DFT results

At the DFT (r2SCAN) level, SnZrMg2 [P4/mmm, no. 123] shows a zirconium 4d occupation number per atom of 3.7, a Zr 4d-band center vs. E_F (occupied states) of -1.81 eV, a tin 5s occupation number per atom of 1.5, a Sn 5s-band center vs. E_F (occupied states) of -8.22 eV, a tin 5p occupation number per atom of 3.6 and a Sn 5p-band center vs. E_F (occupied states) of -3.18 eV. According to DFT (r2SCAN), W2V3Nb2 [C2/m, no. 12] has a niobium 4d occupation number per atom of 4.4, a Nb 4d-band center vs. E_F (occupied states) of -1.83 eV, a vanadium 3d occupation number per atom of 3.9, a V 3d-band center vs. E_F (occupied states) of -1.39 eV, a tungsten 5d occupation number per atom of 5.0 and a W 5d-band center vs. E_F (occupied states) of -2.34 eV. At the DFT (r2SCAN) level, InAuSc4C2 [P-6m2, no. 187] shows an ε_2^inter(0.5 eV) of 38, an ε_2^inter(0.75 eV) of 30, an ε_2^inter(1 eV) of 18, an ε_2^inter(1.25 eV) of 13, an ε_2^inter(1.5 eV) of 11 and an ε_2^inter(2 eV) of 16. At the DFT (r2SCAN) level, Sr3YSn6 [R-3c] shows a calculated E_gap with SO coupling of 0.00 eV.